YAgSe₂ in C2/m / DFT (r2SCAN) / cell parameter a 15.57 Å / cell length b 4.189 Å / c 7.216 Å / density 5.617 g/cm3 / mean distance to the closest neighbouring atom 2.699 Å / conventional-cell β 117.0 deg; vs lab value: YAgSe2 (orthorhombic, AgErSe2 type, P212121): density 5.79 g/cm³ (X-ray density)
Zr₄HfTaMo₂C₈ in C2/m, ε_biax = -1% in the (001) plane / DFT (r2SCAN) / cell parameter a 11.08 Å / cell length b 6.390 Å / c 6.477 Å / density 8.926 g/cm3 / mean distance to the closest neighbouring atom 2.250 Å / shortest Zr nearest-neighbour distance 2.291 Å
ZnSe in P6₃mc, uniaxial [112̄0] strain of -0.8% / DFT-PBEsol / cell parameter a 3.984 Å / c 32.60 Å / density 5.380 g/cm3 / mean distance to the closest neighbouring atom 2.435 Å / shortest Se nearest-neighbour distance 2.434 Å / largest Se–ligand distance in the first coordination shell 2.444 Å; vs lab value: unstrained ZnSe (cubic, F-43m): density 5.26 g/cm³
MoAs₂ in Cmc2₁, at a pressure of 12 GPa / DFT (r2SCAN) / cell parameter a 3.195 Å / cell length b 11.56 Å / c 5.191 Å / density 8.519 g/cm3 / mean distance to the closest neighbouring atom 2.418 Å / shortest As nearest-neighbour distance 2.357 Å